Computed values

orthorhombic HBiSe2O6 (Cmc21, no. 36), neutral Bi antisite on the Se site (site 2 of 2), 60-atom host supercell, chemical potentials taken from the elemental phases; HSE06+D3(BJ) (remark: doubtful: it includes the strain energy of another functional's geometry); E_f 1.14 eV
MgCd2Zn5O8 (Pm), neutral Zn vacancy (site 3 of 5), 32-atom cell, from the pure elements; SevenNet-0+D3(BJ) (machine-learned potential); E_f 5.77 eV
cubic SnNi2Nb (Fm-3m, no. 225), neutral Ni vacancy, 32-atom host supercell, chemical potentials taken from the elemental phases; r²SCAN+rVV10; E_f 0.51 eV
triclinic Ga3In5As4Sb4 (P1, no. 1), neutral Ga antisite on the In site (site 2 of 5), 32-atom host supercell, chemical potentials taken from the elemental phases; MS-PBEl (remark: doubtful: it includes the strain energy of another functional's geometry); E_f -0.20 eV
trigonal Cd5MgS6 (P3m1, no. 156), neutral Cd vacancy (site 3 of 5), 48-atom host supercell, chemical potentials taken from the elemental phases; PBEsol; E_f 4.15 eV
orthorhombic Ga2B3P5 (Imm2, no. 44), neutral P vacancy (next to 3 B), 30-atom host supercell, chemical potentials taken from the elemental phases; PBEsol; E_f 2.77 eV
rhombohedral Sn2LiNaBr6 (R3, no. 146), neutral Na antisite on the Sn site (site 1 of 2), 30-atom host supercell, chemical potentials taken from the elemental phases; LDA (remark: doubtful: it includes the strain energy of another functional's geometry); E_f -0.87 eV
rhombohedral InSc3Y4N8 (R3m, no. 160), neutral Cu interstitial, 48-atom host supercell, chemical potentials taken from the elemental phases; r2SCAN; E_f 4.07 eV